HSEsol gives YPd$_{2}$Sn (Fm-3m) (under 5 GPa pressure) a computed energy band gap of 0.00 eV. In the lab, YPd2Sn (D0_3 (BiF3 type), Fm-3m) at ambient pressure shows a band gap of 0 eV (a metal, no gap).
PBE0 predicts that SnPb$_{2}$SSe$_{2}$ (P-3m1) has a computed energy band gap of 0.96 eV.
optB88-vdW gives hexagonal Hf₄AgN₂S (P-6m2, #187) a computed energy band gap of 0.00 eV.
hybrid DFT (HSE06) gives RbAlTe$_{2}$ (C2/c) (with the lattice vectors of CsAlTe$_{2}$) a computed energy band gap of 2.57 eV.